Simulation summary

Crystal & Space group & Case & Method & Remark & Result \\
\hline
bixbyite diindium trioxide & Ia-3 & In-site Os, charge +3, spin 1, on the In site with 6 O at a mean 2.19 Å, about C2 symmetry, nucleus: Os with 6 O at 1.85 to 2.08 Å, part of the defect and with the most spin & r2SCAN on HSE06 geometries & transition-metal guests' couplings missed their lab check; the orbital term is left out, and may be large; the isotropic part lacks core polarization; in a test radical the isotropic part was over 25% off the all-electron value & b(¹⁸⁹Os) (with A∥ = a + 2b) 23.4 MHz \\
reaction Al(C2H5)(Cp)* → Al(C2H5)* + (Cp)* on Al/Cu-terminated θ-CuAl2(101) & - & - & optB88-vdW//rev-vdW-DF2 & this method puts whole depositions too far uphill & reaction energy E_rxn, non-interacting separate adsorbates 0.00 eV \\